r2SCAN+rVV10 gives the reaction PH2C(CH3)3(g) → PHC(CH3)3* + H* (dissociative adsorption; PHC(CH3)3 goes to the In atom and H to the P atom) at two bonded surface atoms (bare In and bare P) on adsorbate-free InP(110) (1.47 nm² cell) (remark: its k-points omit Γ, so the gap may be too wide) a calculated initial band gap Eg of the thin slab with its surface states of 1.96 eV, a calculated gap between the highest occupied and lowest unoccupied levels of the thin slab at the transition state (surface states included) of 1.98 eV and a calculated thin-slab band gap including surface states with the products adsorbed of 1.92 eV.
CCSD(T)//ωB97X-D3(BJ) predicts that the gas-phase dissociative ionization e⁻ + InH(NMe2) → In(NMe2) + H⁺ + 2 e⁻ (remark: not checked against measurements) has a thermodynamic energy threshold E_thr at 0 K of 14.63 eV.
rev-vdW-DF2 gives (3-aminopropyl)triethoxysilane adsorbed on bare Mo(110) (coverage 0.65 per nm², intact) a shortest adsorbate–surface N–Mo distance of 2.30 angstrom.
optB88-vdW//r2SCAN+rVV10 gives bis(ethylcyclopentadienyl)ruthenium adsorbed on a full inhibitor layer of methanesulfonic acid (bound by MeSO3H + OH* → CH3SO3* + H2O; 0.7 per nm²) on methylated amorphous SiO2 (a model of SiOCH), with 2.8 Si-CH3 and 1.4 OH per nm² (1.45 nm² cell) (remark: not checked against measurements; one patch of a glass that a learned potential made; the slab may have a lower form) a molecular ΔE_ads (negative for binding) of -0.87 eV.